Calculated properties

Li7Pt2Bi3 (space group P-3m1, No. 164) / r2SCAN+D4 / G 20 GPa / Young's modulus 53 GPa
ScAu2 (space group I4/mmm, No. 139) / r²SCAN / G 52 GPa / Young's modulus 137 GPa
ordered GaSb0.2As0.8 (space group I-4, No. 82) / r²SCAN / G 45 GPa / Young's modulus 109 GPa
MgScZrN3 (space group C2/m, No. 12) / r²SCAN / G 147 GPa / Young's modulus 355 GPa
strontium chromite (SrCrO3) (space group P4/mmm, No. 123) / r²SCAN / G 120 GPa / Young's modulus 297 GPa
AlZr4S8 (space group R-3m, No. 166) / r²SCAN / G 42 GPa / Young's modulus 99 GPa
Ti4Re2O (space group Fd-3m) / r²SCAN / G 102 GPa / Young's modulus 264 GPa
NiIrSi4 (space group Aea2, No. 41) / r²SCAN / G 93 GPa / Young's modulus 240 GPa
RhPtGe (space group F-43m, No. 216) / r²SCAN / G 68 GPa / Young's modulus 185 GPa
ScNb3C3 (space group I4_132, No. 214) / r²SCAN / G 136 GPa / Young's modulus 335 GPa
ZnBeTe2 (space group Pmn2_1, No. 31) / r²SCAN / G 31 GPa / Young's modulus 79 GPa
Hf2Pd12Cu2I3 (space group P-4m2, No. 115) / r2SCAN+rVV10 / G 28 GPa / Young's modulus 77 GPa